Computed values

In experiments on unstrained InN (P63mc), the band gap is 0.7 eV (300 K, direct). revPBE gives InN ((10-10) biaxial strain, ε = +3%) a calculated band gap of 0.0 eV.

LDA predicts that V2CSi (R-3m, #166) has a calculated band gap of 0.0 eV.

LDA predicts that Se (P3_121, #152) (under uniaxial strain of +1.5% in the [0001] direction) (remark: doubtful: the gap is so narrow that the bands may be inverted) has an electron effective mass of 0.06 m_e.

PBE+U predicts that Mg3Gd8Co (P6_3mc, #186) has a magnetic moment of 5.0 μB/atom.

PBE predicts that Sc2GaAlO6 (P-6m2) has a volume of 11 Å³/atom.

Stillinger-Weber (force field) gives ordered CdSe0.25Te0.75 (Pmm2, #25) a shear modulus (Hill average) of 21.93 GPa, a Young's modulus (Hill average) of 56.58 GPa, a Poisson's ratio (Hill average) of 0.290, a longitudinal speed of sound in a polycrystal of 3.558 km/s, a transverse speed of sound in a polycrystal of 1.935 km/s and an elastic Debye temperature of 201.8 K.

r2SCAN gives Mg2Cd6S3Se5 (Cm, #8) a shortest distance from S to its first shell of neighbours of 2.440 Å and a longest distance from S to its first shell of neighbours of 2.577 Å.

LDA gives ZnTiPt2 (Fm-3m, #225) a density of states within about 0.2 eV of the Fermi level of 0.681 states/eV per atom and a mean Fermi velocity of 4.483 10⁵ m/s.

PBEsol gives ScTaInC (P3m1, #156) (ordered, space group P3m1, 33% unlike pairs) a density of 8.988 g/cm³, a mean distance to the nearest neighbour of 2.410 Å, a lattice constant a of 3.204 Å and a lattice constant c of 29.32 Å.

LDA predicts that AuIn3 (Immm, #71) (lattice fixed to that of CuIn3) (remark: doubtful) has a mean Fermi velocity of 11.27 10⁵ m/s.

PBE gives CaY (Pm-3m, #221) (under uniaxial strain of -3% in the [110] direction) a calculated band gap of 0.0 eV.

HSE06@PBE predicts that InOF (Fddd, #70) has a calculated band gap of 3.1 eV.